Compound & Case & Theory & Remark & Net Ti growth per cycle (200 °C) [atoms/nm²] \\
\hline
thermal atomic layer deposition of TiSi$_2$ on the Si-terminated (111) surface of C54-TiSi$_2$ by sequential exposure to TiF$_4$, SiH$_4$ and H$_2$ & doses: 10 Pa for 2 s then 100 Pa for 10 s then 100 Pa for 10 s, with 5 s purges & a mean-field microkinetic model on r2SCAN+rVV10//rev-vdW-DF2 (worse than guessing on published processes) & this model missed its lab check; some by-products' volatility is assumed; saturation is unsure, as dense layers rebuild the surface; self-limited growth & 0.17 \\